crystal & space group & system & method & result \\
\hline
AgPbBiO$_2$Te & P4/nmm & - & r²SCAN+rVV10 & net magnetic moment μ 0.0 μB/atom \\
Mg$_6$Zr$_{21}$C$_{26}$ & Fm$\bar{3}$m & - & r2SCAN & shear elastic modulus 118 GPa; Young's modulus E 293 GPa \\
La4Rh7Ga6 & Im-3m & - & r2SCAN & net magnetic moment μ 0.0 μB/atom \\
sodium dimolybdate & C2/m & - & PBEsol & net magnetic moment μ 0.0 μB/atom \\
Na$_2$Hf$_5$Sn$_2$B$_8$ & P$\bar{3}$m1 & - & r2SCAN & density ρ 8.80 g cm⁻³; ΔE vs. competing phases 65 meV per atom; cohesion energy 6.08 eV/atom; total density of states (TDOS) at E$_F$ 0.17 per eV per atom \\
TaW3B4 & Pmm2 & - & r2SCAN & shear elastic modulus 211 GPa; Young's modulus E 525 GPa \\
Ca$_2$PtTiSi$_2$O$_{10}$ & Pc & - & r2SCAN & net magnetic moment μ 0.0 μB/atom \\
wurtzite copper(I) iodide & - & H in an interstitial position & r²SCAN+rVV10, against HSE06's band edges & acceptor energy level E$_A$ measured from the top of the valence band 1.07 eV; depth ΔE of the deepest defect level from the closer of E$_c$ and E$_v$ 1.07 eV; formation energy of interstitial H⁺ with the Fermi level at the valence band maximum 1.73 eV \\
SrIBr & P-3m1 & - & vdW-DF-cx & net magnetic moment μ 0.0 μB/atom \\
Ca$_2$ScSi$_2$ & P4/mbm & - & r2SCAN & compression modulus 61 GPa \\
IrTa3W2CN3 & Pmm2 & - & PBEsol & shear elastic modulus 231 GPa; Young's modulus E 571 GPa \\
BaMg$_5$Ge$_3$ & Pnma & - & r²SCANh & cell volume per atom 23 A^3/atom \\